DFT results

Task: estimate the scalar-relativistic CCSD(T) result for an isolated system of one neutral oxygen atom and one neutral barium atom (lowest state found, classical two-body scattering using the repulsive portion of V(R), COM collision energy) (remark: not checked against measurements).
Answer: MTCS at 100 eV 3.12 Å², MTCS at 300 eV 1.94 Å², MTCS at 1000 eV 0.940 Å² and MTCS at 3000 eV 0.431 Å²

Q: What does scalar-relativistic CCSD(T) give for an isolated system of one neutral nitrogen atom and one neutral chromium atom (lowest state found, classical two-body scattering using the repulsive portion of V(R), COM collision energy) (remark: not checked against measurements)?
A: The MTCS at 100 eV is 1.88 Å², the MTCS at 300 eV is 1.13 Å², the MTCS at 1000 eV is 0.535 Å² and the MTCS at 3000 eV is 0.219 Å².

Task: estimate the scalar-relativistic CCSD(T) result for an isolated pair of neutral Y and Ru atoms (lowest electronic state found, classical scattering by the repulsive part of the potential, by centre-of-mass energy) (remark: not checked against measurements; less sure, as one determinant describes the pair poorly).
Answer: MTCS at 100 eV 4.44 Å², MTCS at 300 eV 2.99 Å² and MTCS at 1000 eV 1.73 Å²

Task: estimate the scalar-relativistic LDA result for an isolated system of one neutral technetium atom and one neutral palladium atom (lowest state found, classical two-body scattering using the repulsive portion of V(R), COM collision energy) (remark: not checked against measurements).
Answer: MTCS at 100 eV 4.53 Å², MTCS at 300 eV 3.03 Å², MTCS at 1000 eV 1.79 Å² and MTCS at 3000 eV 0.978 Å²

Q: What does scalar-relativistic MP2 give for an isolated system of one neutral germanium atom and one neutral strontium atom (lowest state found, classical two-body scattering using the repulsive portion of V(R), COM collision energy) (remark: not checked against measurements)?
A: The MTCS at 100 eV is 4.43 Å², the MTCS at 300 eV is 2.66 Å², the MTCS at 1000 eV is 1.43 Å² and the MTCS at 3000 eV is 0.758 Å².

Q: What does scalar-relativistic LDA give for an isolated system of one neutral iron atom and one neutral yttrium atom (lowest state found, classical two-body scattering using the repulsive portion of V(R), COM collision energy) (remark: not checked against measurements)?
A: The MTCS at 100 eV is 3.51 Å², the MTCS at 300 eV is 2.31 Å², the MTCS at 1000 eV is 1.33 Å² and the MTCS at 3000 eV is 0.686 Å².

Q: What does scalar-relativistic CCSD(T) give for an isolated system of one neutral bromine atom and one neutral xenon atom (lowest state found, classical two-body scattering using the repulsive portion of V(R), COM collision energy) (remark: not checked against measurements)?
A: The MTCS at 100 eV is 5.60 Å² and the MTCS at 300 eV is 3.40 Å².

Task: estimate the scalar-relativistic LDA result for an isolated system of one neutral ruthenium atom and one neutral iridium atom (lowest state found, classical two-body scattering using the repulsive portion of V(R), COM collision energy) (remark: not checked against measurements).
Answer: MTCS at 100 eV 4.76 Å², MTCS at 300 eV 3.30 Å², MTCS at 1000 eV 1.99 Å² and MTCS at 3000 eV 1.13 Å²

Q: What does scalar-relativistic LDA give for an isolated system of one neutral lithium atom and one neutral silicon atom (lowest state found, classical two-body scattering using the repulsive portion of V(R), COM collision energy) (remark: not checked against measurements)?
A: The MTCS at 100 eV is 1.34 Å², the MTCS at 300 eV is 0.644 Å², the MTCS at 1000 eV is 0.218 Å² and the MTCS at 3000 eV is 0.0657 Å².

Task: estimate the scalar-relativistic CCSD(T) result for an isolated pair of neutral Ca atoms (lowest electronic state found, classical scattering by the repulsive part of the potential, by centre-of-mass energy) (remark: not checked against measurements; less sure, as one determinant describes the pair poorly).
Answer: MTCS at 100 eV 3.72 Å², MTCS at 300 eV 2.03 Å², MTCS at 1000 eV 0.963 Å² and MTCS at 3000 eV 0.427 Å²

Q: What does scalar-relativistic PBE0 give for an isolated system of one neutral oxygen atom and one neutral tin atom (lowest state found, classical two-body scattering using the repulsive portion of V(R), COM collision energy) (remark: not checked against measurements)?
A: The MTCS at 100 eV is 3.07 Å², the MTCS at 300 eV is 1.80 Å², the MTCS at 1000 eV is 0.889 Å² and the MTCS at 3000 eV is 0.404 Å².

Q: What does scalar-relativistic ωB97M-V give for an isolated pair of neutral Ni and Hf atoms (lowest electronic state found, classical scattering by the repulsive part of the potential, by centre-of-mass energy) (remark: not checked against measurements)?
A: The MTCS at 100 eV is 3.94 Å², the MTCS at 300 eV is 2.61 Å², the MTCS at 1000 eV is 1.54 Å² and the MTCS at 3000 eV is 0.866 Å².

Q: What does scalar-relativistic MP2 give for an isolated pair of neutral Ar and Xe atoms (lowest electronic state found, classical scattering by the repulsive part of the potential, by centre-of-mass energy) (remark: the same calculation in r2SCAN missed its lab check on noble gases' repulsion below 80 eV)?
A: The MTCS at 100 eV is 5.26 Å², the MTCS at 300 eV is 3.00 Å², the MTCS at 1000 eV is 1.45 Å² and the MTCS at 3000 eV is 0.701 Å².

Task: estimate the scalar-relativistic CCSD(T) result for an isolated system of one neutral nitrogen atom and one neutral tin atom (lowest state found, classical two-body scattering using the repulsive portion of V(R), COM collision energy) (remark: not checked against measurements).
Answer: MTCS at 100 eV 2.94 Å², MTCS at 300 eV 1.69 Å², MTCS at 1000 eV 0.829 Å² and MTCS at 3000 eV 0.369 Å²

Task: estimate the scalar-relativistic LDA result for an isolated system of one neutral scandium atom and one neutral selenium atom (lowest state found, classical two-body scattering using the repulsive portion of V(R), COM collision energy) (remark: not checked against measurements).
Answer: MTCS at 100 eV 3.89 Å², MTCS at 300 eV 2.35 Å², MTCS at 1000 eV 1.16 Å² and MTCS at 3000 eV 0.576 Å²

Task: estimate the scalar-relativistic CCSD(T) result for an isolated system of one neutral zinc atom and one neutral platinum atom (lowest state found, classical two-body scattering using the repulsive portion of V(R), COM collision energy) (remark: not checked against measurements).
Answer: MTCS at 100 eV 4.54 Å²

Task: estimate the scalar-relativistic r²SCAN result for an isolated pair of neutral Mg and Ag atoms (lowest electronic state found, classical scattering by the repulsive part of the potential, by centre-of-mass energy) (remark: not checked against measurements).
Answer: MTCS at 100 eV 3.63 Å², MTCS at 300 eV 2.17 Å², MTCS at 1000 eV 1.07 Å² and MTCS at 3000 eV 0.510 Å²

Task: estimate the scalar-relativistic Hartree-Fock result for an isolated system of one neutral oxygen atom and one neutral cadmium atom (lowest state found, classical two-body scattering using the repulsive portion of V(R), COM collision energy) (remark: not checked against measurements).
Answer: MTCS at 100 eV 2.91 Å², MTCS at 300 eV 1.70 Å², MTCS at 1000 eV 0.857 Å² and MTCS at 3000 eV 0.392 Å²

Task: estimate the scalar-relativistic PBE0 result for an isolated system of one neutral barium atom and one neutral rhenium atom (lowest state found, classical two-body scattering using the repulsive portion of V(R), COM collision energy) (remark: not checked against measurements).
Answer: MTCS at 100 eV 5.66 Å², MTCS at 300 eV 3.77 Å², MTCS at 1000 eV 2.20 Å² and MTCS at 3000 eV 1.24 Å²

Q: What does scalar-relativistic r²SCAN give for an isolated system of one neutral cadmium atom and one neutral lutetium atom (lowest state found, classical two-body scattering using the repulsive portion of V(R), COM collision energy) (remark: not checked against measurements)?
A: The MTCS at 100 eV is 5.23 Å², the MTCS at 300 eV is 3.35 Å², the MTCS at 1000 eV is 1.96 Å² and the MTCS at 3000 eV is 1.11 Å².

Q: What does scalar-relativistic ωB97M-V give for an isolated system of one neutral magnesium atom and one neutral nickel atom (lowest state found, classical two-body scattering using the repulsive portion of V(R), COM collision energy) (remark: not checked against measurements)?
A: The MTCS at 100 eV is 2.77 Å², the MTCS at 300 eV is 1.64 Å², the MTCS at 1000 eV is 0.780 Å² and the MTCS at 3000 eV is 0.358 Å².

Q: What does scalar-relativistic Hartree-Fock give for an isolated system of one neutral argon atom and one neutral arsenic atom (lowest state found, classical two-body scattering using the repulsive portion of V(R), COM collision energy) (remark: not checked against measurements)?
A: The MTCS at 100 eV is 3.94 Å², the MTCS at 300 eV is 2.25 Å², the MTCS at 1000 eV is 1.09 Å² and the MTCS at 3000 eV is 0.527 Å².

Task: estimate the scalar-relativistic PBE0 result for an isolated system of one neutral molybdenum atom and one neutral iridium atom (lowest state found, classical two-body scattering using the repulsive portion of V(R), COM collision energy) (remark: not checked against measurements).
Answer: MTCS at 100 eV 4.81 Å², MTCS at 300 eV 3.29 Å², MTCS at 1000 eV 1.97 Å² and MTCS at 3000 eV 1.11 Å²

Task: estimate the scalar-relativistic LDA result for an isolated pair of neutral C and Mo atoms (lowest electronic state found, classical scattering by the repulsive part of the potential, by centre-of-mass energy) (remark: not checked against measurements).
Answer: MTCS at 100 eV 2.36 Å², MTCS at 300 eV 1.43 Å², MTCS at 1000 eV 0.674 Å² and MTCS at 3000 eV 0.296 Å²

Q: What does scalar-relativistic r²SCAN give for an isolated system of one neutral zirconium atom and one neutral tellurium atom (lowest state found, classical two-body scattering using the repulsive portion of V(R), COM collision energy) (remark: not checked against measurements)?
A: The MTCS at 100 eV is 5.63 Å², the MTCS at 300 eV is 3.48 Å², the MTCS at 1000 eV is 1.89 Å² and the MTCS at 3000 eV is 1.01 Å².

Q: What does scalar-relativistic ωB97M-V give for an isolated system of one neutral nitrogen atom and one neutral nickel atom (lowest state found, classical two-body scattering using the repulsive portion of V(R), COM collision energy) (remark: not checked against measurements)?
A: The MTCS at 100 eV is 1.89 Å², the MTCS at 300 eV is 1.11 Å², the MTCS at 1000 eV is 0.557 Å² and the MTCS at 3000 eV is 0.237 Å².

Task: estimate the scalar-relativistic ωB97M-V result for an isolated system of two neutral vanadium atoms (lowest state found, classical two-body scattering using the repulsive portion of V(R), COM collision energy) (remark: not checked against measurements).
Answer: MTCS at 100 eV 2.81 Å², MTCS at 300 eV 1.77 Å², MTCS at 1000 eV 0.979 Å² and MTCS at 3000 eV 0.478 Å²

Q: What does scalar-relativistic MP2 give for an isolated system of one neutral carbon atom and one neutral zinc atom (lowest state found, classical two-body scattering using the repulsive portion of V(R), COM collision energy) (remark: not checked against measurements)?
A: The MTCS at 100 eV is 2.03 Å², the MTCS at 300 eV is 1.12 Å², the MTCS at 1000 eV is 0.534 Å² and the MTCS at 3000 eV is 0.220 Å².

Q: What does scalar-relativistic CCSD(T) give for an isolated pair of neutral Sc and Ir atoms (lowest electronic state found, classical scattering by the repulsive part of the potential, by centre-of-mass energy) (remark: not checked against measurements)?
A: The MTCS at 100 eV is 4.02 Å² and the MTCS at 300 eV is 2.65 Å².

Q: What does scalar-relativistic r²SCAN give for an isolated system of one neutral nickel atom and one neutral xenon atom (lowest state found, classical two-body scattering using the repulsive portion of V(R), COM collision energy) (remark: not checked against measurements)?
A: The MTCS at 100 eV is 4.30 Å², the MTCS at 300 eV is 2.78 Å², the MTCS at 1000 eV is 1.56 Å² and the MTCS at 3000 eV is 0.824 Å².

Q: What does scalar-relativistic CCSD(T) give for an isolated pair of neutral C and Si atoms (lowest electronic state found, classical scattering by the repulsive part of the potential, by centre-of-mass energy) (remark: not checked against measurements; less sure, as one determinant describes the pair poorly)?
A: The MTCS at 100 eV is 1.81 Å², the MTCS at 300 eV is 0.899 Å², the MTCS at 1000 eV is 0.374 Å² and the MTCS at 3000 eV is 0.135 Å².

Task: estimate the scalar-relativistic MP2 result for an isolated pair of neutral N and Ag atoms (lowest electronic state found, classical scattering by the repulsive part of the potential, by centre-of-mass energy) (remark: not checked against measurements).
Answer: MTCS at 100 eV 2.59 Å², MTCS at 300 eV 1.55 Å², MTCS at 1000 eV 0.785 Å² and MTCS at 3000 eV 0.351 Å²